First-principles data

ωB97M-V/SMD//B3LYP-D4 gives the transition state in the aqueous cleavage of the Si-O bond of Si(CH3)2-O in the ring Si(CH3)2O(SiH2O)3 (a cluster model of a low-k organosilicate) by HF with H3O⁺ (3 further explicit waters, etchant at 1 mol/L, its parts already together, direct path with no adduct; at this point: Si-F forms, Si-O breaks and 3 H transfers) a Si-O WBO (bond to leaving group) of 0.39, a charge of the central Si in Knizia's intrinsic atomic orbital scheme of 1.68 e, a net atomic charge of the leaving O from IAO population analysis of -0.94 e and a Wiberg index of the developing Si···F bond of 0.36.
ωB97M-V/SMD//B3LYP-D4 predicts that the second intermediate formed when F⁻ cleaves the Si-O bond of Si(OH)F2-OSiH3 (cluster model of SiO2) in water (4 further explicit waters, etchant at 1 mol/L, associative path; at this point: adduct) has a Si-O WBO (bond to leaving group) of 0.55, a charge of the central Si in Knizia's intrinsic atomic orbital scheme of 1.94 e and a net atomic charge of the leaving O from IAO population analysis of -1.01 e.
ωB97M-V/SMD//B3LYP-D4 gives the second transition state in the aqueous cleavage of the Si-O bond of Si(OH)3-OH by water (6 further explicit waters, in pure water, associative path; at this point: 2 H transfers) a Si-O WBO (bond to leaving group) of 0.54, a charge of the central Si in Knizia's intrinsic atomic orbital scheme of 1.87 e and a net atomic charge of the leaving O from IAO population analysis of -0.89 e.
ωB97M-V/SMD//B3LYP-D4 gives the earliest intermediate in the hydrolysis under H3O⁺ acid of the Si-O bond joining Si(OH)3 to OSi(OH)2F (a SiO2 cluster model) in water (3 further explicit waters, etchant at 1 mol/L, associative path; at this point: adduct) a Si-O WBO (bond to leaving group) of 0.66, a charge of the central Si in Knizia's intrinsic atomic orbital scheme of 1.91 e and a net atomic charge of the leaving O from IAO population analysis of -1.02 e.
ωB97M-V/SMD//B3LYP-D4 gives the second intermediate in Si–O bond cleavage of Si(OSiH3)F2-OSiH3 (SiO2 cluster model) by H3PO4 in water (3 further explicit waters, etchant at 1 mol/L, associative path; at this point: adduct) a Si-O WBO (bond to leaving group) of 0.70 and a net atomic charge of the leaving O from IAO population analysis of -1.01 e.
ωB97M-V/SMD//B3LYP-D4 gives the first transition state in the aqueous cleavage of the Si-O bond of Si(OH)2F-OH by F⁻ with NH4⁺ (3 further explicit waters, etchant at 1 mol/L, its parts already together, associative path; at this point: Si-F forms) a Si-O WBO (bond to leaving group) of 0.78, a charge of the central Si in Knizia's intrinsic atomic orbital scheme of 1.97 e, a net atomic charge of the leaving O from IAO population analysis of -0.93 e and a Wiberg index of the developing Si···F bond of 0.17.
ωB97M-V/SMD//B3LYP-D4 gives the intermediate in the aqueous cleavage of the Si-O bond of Si(OH)3-OC(O)CH3 (a cluster model of deposited SiO2) by H3PO4 (3 further explicit waters, etchant at 1 mol/L, associative path; at this point: adduct) a Si-O WBO (bond to leaving group) of 0.45, a charge of the central Si in Knizia's intrinsic atomic orbital scheme of 1.88 e and a net atomic charge of the leaving O from IAO population analysis of -0.66 e.
ωB97M-V/SMD//B3LYP-D4 predicts that the first intermediate (IM1) of the aqueous Si(OH)3-OSi(OH)2F + HF reaction (Si–O cleavage, SiO2 cluster model) (3 further explicit waters, etchant at 1 mol/L, associative path; at this point: adduct) has a Si-O WBO (bond to leaving group) of 0.53, a charge of the central Si in Knizia's intrinsic atomic orbital scheme of 1.92 e, a net atomic charge of the leaving O from IAO population analysis of -1.05 e and a bond order (Wiberg) of the new Si–F linkage of 0.48.
ωB97M-V/SMD//B3LYP-D4 predicts that the first intermediate in the aqueous cleavage of the Si-O bond of Si(NH2)3-OSiH3 (a cluster model of silicon oxynitride) by F⁻ with NH4⁺ (3 further explicit waters, etchant at 1 mol/L, its parts already together, associative path; at this point: adduct) has a Si-O WBO (bond to leaving group) of 0.55, a charge of the central Si in Knizia's intrinsic atomic orbital scheme of 1.76 e and a net atomic charge of the leaving O from IAO population analysis of -1.02 e.
ωB97M-V/SMD//B3LYP-D4 predicts that the second transition state in the aqueous cleavage of the Si-O bond of Si(OSiH3)(OH)2-OH (a cluster model of SiO2) by acid hydrolysis with H3O⁺ (3 further explicit waters, etchant at 1 mol/L, associative path; at this point: Si-O breaks and H transfer) has a Si-O WBO (bond to leaving group) of 0.31, a charge of the central Si in Knizia's intrinsic atomic orbital scheme of 1.91 e and a net atomic charge of the leaving O from IAO population analysis of -0.70 e.
ωB97M-V/SMD//B3LYP-D4 gives the intermediate in the aqueous cleavage of the Si-O bond of Si(OH)3-OB(OH)3⁻ (a cluster model of borosilicate glass) by H2PO4⁻ (3 further explicit waters, etchant at 1 mol/L, associative path; at this point: adduct) (remark: continuum solvation is poor at so high a charge) a Si-O WBO (bond to leaving group) of 0.30, a charge of the central Si in Knizia's intrinsic atomic orbital scheme of 1.87 e and a net atomic charge of the leaving O from IAO population analysis of -0.74 e.
ωB97M-V/SMD//B3LYP-D4 gives the first transition state in the aqueous cleavage of the Si-O bond of Si(NH2)3-OSiH3 (a cluster model of silicon oxynitride) by HF with H3PO4 (3 further explicit waters, etchant at 1 mol/L, its parts already together, associative path; at this point: Si-F forms and H transfer) a Si-O WBO (bond to leaving group) of 0.71, a charge of the central Si in Knizia's intrinsic atomic orbital scheme of 1.82 e, a net atomic charge of the leaving O from IAO population analysis of -1.02 e and a Wiberg index of the developing Si···F bond of 0.13.